DFT results

TASK predicts that extra H atom at an interstitial site near the amorphous ZrO2/amorphous Al2O3 interface (distance to interface 2 = 5.8 Å, in a-ZrO2, CN(O) = 1 at q = +1, CN(Zr) = 2 at q = -1) (remark: one site in one model; a metastable level in HSE06; the H stays a proton, with its electrons on the stack's own atoms; the same calculation in HSE06 missed its lab check) has a (0/-1) charge transition level above the a-ZrO2 VBM of 2.07 eV.